transition-state theory on ωB97M-V//r2SCAN+rVV10 (no better than guessing on published processes) gives the initial uptake of (tert-butyl)phosphine with no inhibitor on 2×1 reconstruction of Si(100) saturated with one Cl per dimer atom, compared against amorphous SiO$_{2}$ carrying 4.1 OH per nm² (precursor supplied at 10 Pa) (remark: r2SCAN+rVV10 missed its lab check on sticking probabilities; first steps on ideal surfaces, not a film's selectivity; one patch of a glass that a learned potential made; the limits are for a further step that takes 1 s or no time; the slab has a lower form; this approach missed its lab check on selectivity; uptake on Cl-terminated Si is rough; uptake on SiO2 may be too low) a lower limit of log10 of the uptake rate on Cl-terminated Si over that on SiO2 (400 °C) of 7.4, a lower limit of log10 of the uptake rate on Cl-terminated Si over that on SiO2 (500 °C) of 6.4, a lower limit of log10 of the uptake rate on Cl-terminated Si over that on SiO2 (600 °C) of 5.7, a upper limit of log10 of the uptake rate on Cl-terminated Si over that on SiO2 (400 °C) of 9.4, a upper limit of log10 of the uptake rate on Cl-terminated Si over that on SiO2 (500 °C) of 8.1 and a upper limit of log10 of the uptake rate on Cl-terminated Si over that on SiO2 (600 °C) of 7.2.